Computed values

Within HSE06, monoclinic Y10PN (space group #10) ((001) in-plane biaxial strain of +3%) is found to have a volume of 30.8 Å³/atom.
Within PBEsol, orthorhombic SiSn (space group #44) (pressurized to 4 GPa) is found to have a volume of 26.6 Å³/atom.
Within SevenNet-0 (machine-learned potential), orthorhombic YSc2InN4 (space group #25) ((010) in-plane biaxial strain of +2%) is found to have a volume of 13.1 Å³/atom.
Within SevenNet-0 (machine-learned potential), orthorhombic MgAgAl (space group #74) is found to have a volume of 18.7 Å³/atom.